Calculated properties

Task: estimate the HSE06 result for ordered Zr0.25Ti0.75O2 (space group P2/c).
Answer: formation energy -3.3 eV per atom

Task: estimate the r²SCAN+rVV10 result for AgAuInAlTe4 (space group I-4).
Answer: formation energy -0.3 eV per atom

Task: estimate the revTPSS result for Ag2BeSiSe4 (space group I-4).
Answer: formation energy -0.3 eV per atom

Q: What does r2SCAN give for Ti3B3N (space group Cmcm)?
A: The formation energy is -1.3 eV per atom.

Q: What does r2SCAN give for Sc3AlB8 (space group P6/mmm)?
A: The formation energy is -0.7 eV per atom.

Task: estimate the r2SCAN result for ordered Ga0.5Al0.5P (space group P63mc).
Answer: formation energy -0.6 eV per atom

Task: estimate the PBEsol result for the Ca-Cu-Au compound CaCu2Au3 (space group P6/mmm).
Answer: formation energy -0.3 eV per atom

Task: estimate the r2SCAN result for magnesium aluminum boride (MgAl3B8) (space group P6/mmm).
Answer: formation energy -0.1 eV per atom

Q: What does r2SCAN give for Sc2AsTe (space group R-3m)?
A: The formation energy is -1.5 eV per atom.

Task: estimate the r2SCAN result for BeKHCl2 (space group Pnma).
Answer: formation energy -1.4 eV per atom

Task: estimate the r2SCAN result for AlCu2BSe4 (space group I-4).
Answer: formation energy -0.5 eV per atom

Task: estimate the r²SCAN+U result for copper nickel oxide (CuNi3O4) (space group I4/mmm).
Answer: formation energy -1.1 eV per atom